Simulation summary

r2SCAN-L gives substitutional bismuth on the silicon site (Bi(Si)) in β-K2SO4-type Ba₂SiO₄ (1 in 4) (remark: doubtful: it includes the strain energy of another functional's geometry) a substitutional energy of 8.00 eV. DFT-r2SCAN predicts that substitutional germanium on the boron site (Ge(B)) in AlBNP [Pmc2₁] (1 in 8) has a cell length a of 3.239 Å, a b lattice parameter of 5.810 Å, a lattice constant c of 5.075 Å, a mean dopant-site bond length (CN = 2) of 1.934 Å and a relative change in mean atomic volume of 3.150 %. DFT-r2SCAN predicts that Re substituting for W (next to 4 Mo and 4 W) in NbW2Mo [F-43m] (1 in 16) has a substitutional energy of -0.31 eV. HSE06+D3(BJ) predicts that substitutional iridium on the tellurium site (Ir(Te)) in beta-GaTe (1 in 16) (remark: doubtful: it includes the strain energy of another functional's geometry) has a substitutional energy of 3.23 eV. DFT-r2SCAN predicts that substitutional nitrogen on the carbon site (N(C)) (site 1 of 4) in SnSi₇C₈ [C2] (1 in 24) has a calculated largest energy gap near the Fermi level of 1.766 eV and a calculated HOMO-LUMO gap of 0.000 eV. PET-OMat-S (machine-learned potential) gives neutral antisite silver on the scandium sublattice (Ag(Sc)) (8-fold site) in Sc₄PdAg₃ [P4/mmm] (32-atom cell, from the pure elements) a formation energy E_f of 0.57 eV. DFT-PBEsol gives AlGa₃P₂As₂ [I4/mmm] (remark: doubtful: the cell and its end members may not have kept one structure) a ΔH_mix relative to Al₂PAs (P4/mmm) and Ga₂PAs (P4/mmm) of 9.024 meV/atom. DFT-r2SCAN gives FeSN [Pmn2₁] a formation energy from the elements of -0.07 eV/atom.